formula; symmetry; method; bulk modulus [GPa]
CuTaS3; P-1; r2SCAN meta-GGA; 80
Bi1 Na1 O3; R3̄c; r2SCAN meta-GGA; 67
B10 In8 O30 Ru1 Zr1; P1̄; r2SCAN meta-GGA; 176
Lu14ZrTe18; P-1; r2SCAN+rVV10; 56
F7 Ge2 Nb1 O1; Pc; r2SCAN+rVV10; 24
Ba7 Cs1 Hf8 N16; Amm2; r2SCAN meta-GGA; 105
Al1 Ca1 Ga1 Si1; P3̄m1; DFT (PBEsol); 58
CsAgZrS3; P21/m; r2SCAN+rVV10; 37
Na3LiGa3Ge3O12(OH); R3c; r2SCAN meta-GGA; 52
Ca1 Mn1 O2; R3̄m; r2SCAN+U; 136
Mg2Pd2In; P4/mbm; r2SCAN meta-GGA; 86
Hf3Ge; P42/n; r2SCAN meta-GGA; 130
Cu1 S4 Sc2 Tl1; P2/m; r2SCAN+rVV10; 68
Co2 Mn1 O12 Sc6; I4₁/amd; r2SCAN+U+rVV10; 166
B6 Nb2 Ti1; P6/mmm; r2SCAN meta-GGA; 283
C3 N1 Ta2 Zr2; R3̄m; r2SCAN meta-GGA; 291
Ge1 Li1 O4 Sc1; P4₁22; r2SCAN meta-GGA; 140
N1 O1 Ti3; R3c; r2SCAN+rVV10; 233
Sc2AsP; P63/mmc; r2SCAN meta-GGA; 97
HfNbC2; R-3m; DFT (PBEsol); 286
Hf3GeB4; P-6m2; r2SCAN meta-GGA; 205
Fe1 Ni19 O20; C2/m; r2SCAN+U; 210
Cu1 K1 O9 Si4; C2/m; DFT (PBEsol); 25
O48 Pb15 Po1 Zr16; P1; r2SCAN meta-GGA; 93